Simulation summary

With r2SCAN, we obtain for AuFeI4 (I-4) (remark: not the ground state) a crystallographic density Dx of 5.383 g/cm3, an average nearest-neighbor distance of 2.599 Å, a cell parameter a of 6.315 Å, a cell parameter along the c axis of 11.77 Å and a mean bond length between the Au site and its 4 nearest neighbours of 2.781 Å.
With PBEsol+SOC, we obtain for Y2ZnIn (P4/mmm) (-1.2% strain applied along the [001] axis) a density of states within about 0.2 eV of the Fermi energy of 0.737 states/eV per atom and an average Fermi velocity of 3.080 10⁵ m/s.